Simulation summary

BEEF-vdW on rescaled rev-vdW-DF2 geometries predicts that F in place of one Ti atom in the top plane of the Si/Ti-terminated C54-TiSi2(131) surface (lattice constants ordered a < b < c, fluorine displaced from the site upon relaxation) (remark: the same calculation in rev-vdW-DF2 missed its lab check on pure metals; metastable, as the impurity lies lower away from the site; reference state: a host atom moved far off its site) has a segregation energy relative to the equivalent site 4.6 Å below the surface (negative if this site is favored) of -3.81 eV. harmonic transition-state theory on rev-vdW-DF2 predicts that CCN* dissociation to CN* and C* over Si-terminated tetragonal WSi$_{2}$ (112) (remark: this method missed its lab check on barriers) has a log10 of the forward rate coefficient in s⁻¹ at 200 °C of -4.4, a log10 of the forward rate coefficient in s⁻¹ at 300 °C of -1.3 and a log10 of the forward rate coefficient in s⁻¹ at 400 °C of 0.9. scalar-relativistic r2SCAN gives an isolated neutral Ga–As atom pair (for the lowest state found, signed by the polarity of the arsenic end) a net electric dipole at a pair distance of 1.2 Å of -0.80 D, a net electric dipole at a pair distance of 1.3 Å of -1.11 D, a net electric dipole at a pair distance of 1.4 Å of -1.40 D, a net electric dipole at a pair distance of 1.5 Å of -1.67 D, a net electric dipole at a pair distance of 1.6 Å of -1.90 D and a net electric dipole at a pair distance of 1.8 Å of -2.28 D. r2SCAN predicts that the C–O complex ($\mathrm{C_{N}}$–$\mathrm{O_{i}}$) in β-trisilicon tetranitride (defect charge +1, Cs point symmetry) has a bond length r(O–C) in the defect centre of 1.239 Å and a total magnetic moment (spin contribution) of 0 μ_B. harmonic transition-state theory on optB88-vdW//rev-vdW-DF2 gives *CH$_{3}$CHOH → *CH$_{2}$CHOH + *H over Mo(110) (remark: the same calculation in rev-vdW-DF2 missed its lab check on barriers) a log10 of the forward rate coefficient in s⁻¹ at 200 °C of 9.2, a log10 of the forward rate coefficient in s⁻¹ at 300 °C of 9.9, a log10 of the forward rate coefficient in s⁻¹ at 400 °C of 10.3 and a log10 k$_{b}$ (s⁻¹ per site, unit coverages) at 300 °C of 5.0. LAK ΔSCF on r2SCAN geometries predicts that a Zn atom (with a share of the trapped electrons; neighbours O at 1.92, 1.95 and 1.99 Å; nearest metal In at 2.68 Å; 1.59 Å from the defect) at an O vacancy (charge 0; the missing O was bonded to 1 In and 3 Zn; nearest metals Zn at 1.6 Å, In at 1.6 Å, Zn at 2.3 Å, Zn at 3.0 Å and Zn at 3.1 Å) in amorphous InGaZnO$_{4}$ with a low mass density of 4.75 g cm⁻³ (remark: not checked against measurements; a learned potential made the glass; includes a lasting rearrangement of the glass) has a Zn 2p XPS binding energy shift vs. the mean over Zn atoms in the defect-free film of -0.39 eV. r2SCAN predicts that a B-on-F substitution in fluorite calcium difluoride (remark: this charge state isn't settled) has a Bader charge of the B atom in charge state +4 of 2.52 e, a Bader charge of the B atom in charge state +2 of 1.02 e, a Bader charge of the B atom in charge state +1 of 0.19 e, a Bader charge of the B atom in charge state 0 of -0.47 e, a Bader charge of the B atom in charge state -1 of -1.19 e and a Bader charge of the B atom in charge state -2 of -1.74 e. RPBE on rescaled r2SCAN geometries gives (111) cleavage through a layer of substitutional Bi on Al sites in aluminium (space group Fm$\bar{3}$m) (Bi coverage 3.63 atoms nm⁻² or 1 per 4 primitive 1×1 cells, no net cell charge, cleavage through a 2.30 Å interlayer gap) (remark: the same calculation in r2SCAN missed its lab check; the guests' form in the crystal is probably only metastable) a relaxed ΔW$_{sep}$ per Bi atom (bulk-to-surface E$_{seg}$, negative if embrittling) of -1.99 eV and a relative change in relaxed W$_{sep}$ vs. the pure crystal of -73.8 %. transition-state theory on HSE06-D3(BJ)//r2SCAN+rVV10 predicts that the reaction [C2H3O2]* + Mo(PhEt)2 → [C2H3O2]Mo(PhEt)* + PhEt (Mo(PhEt)2 = bis(ethylbenzene)molybdenum) at a full inhibitor layer of acetic acid (bound by AcOH + OH* → C2H3O2* + H2O; 5.4 per nm²), less one molecule per cell, on a-Al$_{2}$O$_{3}$ with a surface OH coverage of 7.2 per nm² (surface cell area 1.11 nm², p = 10 Pa) (remark: not checked against measurements; a higher saddle may lie on the way; an unconfirmed saddle; one patch of a glass that a learned potential made; the reference layer relaxed to a lower form; the slab has a lower form; with estimated vibrations) has a log10(net TOF / s⁻¹) at 150 °C, without competing reactions of -13.8, a log10(net TOF / s⁻¹) at 250 °C, without competing reactions of -11.2 and a log10(net TOF / s⁻¹) at 350 °C, without competing reactions of -9.5. rev-vdW-DF2 predicts that acac-covered Ru(0001) (1.59 nm² cell, acac: acetylacetonate) (remark: not checked against measurements) has an adsorbate formation energy, averaged over all adsorbates at 4.4/nm², with respect to CH$_{4}$(g), H$_{2}$O(g) and H$_{2}$(g) of 4.59 eV. harmonic transition-state theory on optB88-vdW//rev-vdW-DF2 predicts that the reaction cyclo[CH(SiH)CHCHCHCH]* → (Cp)* + SiH* on Si-terminated NbSi2(10-12) (remark: the same calculation in rev-vdW-DF2 missed its lab check on barriers) has a log10 of the forward rate coefficient in s⁻¹ at 200 °C of 9.5, a log10 of the forward rate coefficient in s⁻¹ at 300 °C of 10.4, a log10 of the forward rate coefficient in s⁻¹ at 400 °C of 11.0 and a log10 k$_{b}$ (s⁻¹ per site, unit coverages) at 300 °C of 7.8. HSE06 ΔSCF on r2SCAN+rVV10 geometries gives a surface O atom (bonded to Si, and to W of the adsorbate; 0.4 Å below the adsorbate-free surface's top heavy atom; one of 2 alike) beside the adsorbed product of the step O-H* + O-WF5* → (O)2WF4* + HF (earlier: WF6 binds at O-H and loses F as HF) on amorphous SiO$_{2}$ surface at a coverage of 4.1 OH per nm² (coverage 0.69 × 10¹⁴ cm⁻²) (remark: its lab check passed, but had no case like this; one small patch, and a learned potential made the glass; the surface is metastable, as it has a lower form; the product may have lower forms) an O 1s core-electron binding energy (CEBE) from the adsorbate-free substrate's vacuum level on a scale anchored to one measured line of 538.22 eV and an O 1s CLS relative to the substrate component of 0.05 eV.